transition-state theory on optB88-vdW//r2SCAN+rVV10 run on methylated amorphous SiO2 with 2.8 × 10¹⁴ Si-CH3/cm² and 1.4 × 10¹⁴ OH/cm² (SiOCH model), reaction OH* + Si(nBu)(OH)3 → C4H11O3Si* + H2O (Si(nBu)(OH)3 = butyltrihydroxysilane), 1.45 nm² supercell, gas pressure 10 Pa (remark: r2SCAN+rVV10 missed its lab check on sticking probabilities; one patch of a glass that a learned potential made; the slab may have a lower form; with estimated vibrations) finished: log10 of the net rate per site in s⁻¹, ignoring competing reactions (150 °C) = -5.7, log10 of the net rate per site in s⁻¹, ignoring competing reactions (250 °C) = -5.1, log10 of the net rate per site in s⁻¹, ignoring competing reactions (350 °C) = -4.8, log10 of the net rate per site in s⁻¹, ignoring competing reactions (450 °C) = -4.6
RPBE-D3//r2SCAN+rVV10 run on AlCl3 adsorbed on fluorinated monoclinic HfO2(001) with 7.6 bridging F per nm², coverage 0.95 × 10¹⁴ cm⁻², molecular state (remark: not checked against measurements; one of several forms of this termination; the surface is metastable, as it has a lower form) finished: adsorption energy (against half a free Al2Cl6 molecule) = -1.15 eV